Calculated properties

At the r2SCAN meta-GGA level, NbIr6Zn5 [Cmmm] shows an Im ε_inter at ħω = 0.5 eV of 43, an Im ε_inter at ħω = 0.75 eV of 28, an Im ε_inter at ħω = 1 eV of 18, an Im ε_inter at ħω = 1.25 eV of 15, an Im ε_inter at ħω = 1.5 eV of 18 and an Im ε_inter at ħω = 2 eV of 19.
According to r²SCAN+rVV10, Rb3Tl3GeI8 [R-3m] has a rubidium electric field gradient (V_zz) of 2.20 ×10²¹ V/m², a η of the EFG at Rb of 0.56, a magnitude of the Rb quadrupole coupling constant of 7.12 MHz, a highest nuclear quadrupole resonance frequency of rubidium of 3.74 MHz, a thallium electric field gradient (V_zz) of 4.55 ×10²¹ V/m² and a η of the EFG at Tl of 0.92.
At the r2SCAN meta-GGA level, GdZnAl [P63/mmc] shows a plasma frequency of 4.51 eV, a √⟨v_F²⟩ of 6.23 ×10⁵ m/s, a product of electrical resistivity ρ and carrier mean free path λ of 15.4 ×10⁻¹⁶ Ω m², a min. plasma freq. of 3.67 eV, a maximum plasma energy ħω_p of 5.84 eV and a ρλ along the most favorable axis of 9.67 ×10⁻¹⁶ Ω m².
According to r2SCAN meta-GGA, RuMo4V5 [P4/mmm, no. 123] has a plasma frequency of 5.84 eV, a √⟨v_F²⟩ of 5.80 ×10⁵ m/s, a product of electrical resistivity ρ and carrier mean free path λ of 9.13 ×10⁻¹⁶ Ω m², a min. plasma freq. of 4.92 eV, a maximum plasma energy ħω_p of 6.25 eV and a ρλ along the most favorable axis of 8.09 ×10⁻¹⁶ Ω m².